First-principles data

BeIBr (Ima2, no. 46), (001) in-plane biaxial strain of -3.6%, no out-of-plane cell relaxation by HSE06@PBE => computed minimum vertical band gap 5.253 eV
MoReSe4, sheet, on the lattice of MoReS4 by PBE => electronic DOS in a window of about ±0.2 eV centered on the Fermi energy 0.388 states/eV per atom
PbGeO2 (Cm, no. 8) by r²SCAN (remark: doubtful: it includes the strain energy of another functional's geometry) => ΔEf -1.2 eV atom⁻¹
Co2PdFe (I4/mmm, no. 139), (001) in-plane biaxial strain of +1.2% by r²SCAN => magnetization M 1.8 μ_B/atom